Calculated properties

Q: What does r2SCAN+rVV10 give for Cs2PdF6 in P-3m1?
A: The enthalpy of formation is -2.40 eV/atom.

Task: estimate the r2SCAN result for LaRh2Si in Cmcm, orthorhombic.
Answer: enthalpy of formation -1.07 eV/atom

Q: What does r2SCAN+rVV10 give for Na2SrBi2O5 in P1, triclinic?
A: The enthalpy of formation is -1.82 eV/atom.

Task: estimate the r2SCAN+rVV10 result for KAgAuP3 in Cc, monoclinic.
Answer: enthalpy of formation -0.26 eV/atom

Q: What does r2SCAN+U+rVV10 give for MnSnF4 in Fdd2, orthorhombic?
A: The enthalpy of formation is -2.64 eV/atom.

Task: estimate the HSE06+D3 result for BeGeF4 in R3, rhombohedral.
Answer: enthalpy of formation -2.62 eV/atom

Task: estimate the r2SCAN result for Ba2SiP4 in I-42d, tetragonal.
Answer: enthalpy of formation -0.96 eV/atom

Task: estimate the r2SCAN+rVV10 result for Rb7Pt6Sb4 in R-3m.
Answer: enthalpy of formation -0.40 eV/atom